Computed values

formula  case  theory  remark  activation barrier for moving 10 Å from the ground-state site [eV]
an extra Co atom in amorphous SiO2 of ordinary density, built by bond switching  charge +1, mean over cells  PBEsol on r2SCAN geometries  not checked against measurements; the glass is a bond-switching model  0.86